First-principles data

TlSe-type In0.5Ga0.5Te (space group I4/mcm, No. 140) by DFT (LDA) (remark: without LO-TO splitting) → top zone-centre optical mode 223 1/cm
Sc3Ru3BP2 (space group P-62m) by DFT-PBEsol → volume per atom 13.7 Å^3/atom
AgAu3TeSe (space group Cm, No. 8) by rVV10 → bulk modulus B 29 GPa
MgCdHg2Se4 (space group Pm, No. 6) by PET-MAD-S 1.6 (machine-learned potential) → bulk modulus B 47 GPa
NaTbO2 (space group I41/amd), +0.5% biaxial strain in the (001) plane by DFT-PBEsol → magnetic moment per atom 1.50 μ_B/atom
FeIr3 (space group Fmmm, No. 69) by DFT (r2SCAN) → N(E) within ~0.4 eV of EF 0.727 states/eV per atom, electron spin polarization in an energy window around EF 2.16 %, maximum atom-resolved spin moment 3.221 μB
Ca2AuPd (space group P4/mmm) by rev-vdW-DF2 → N(E) within ~0.2 eV of EF 0.445 states/eV per atom, mean carrier speed at the Fermi energy 6.720 10⁵ m/s
K2Li2SnSe4 (space group C2/m, No. 12) by hybrid DFT (HSE06) → volume per atom 24.9 Å^3/atom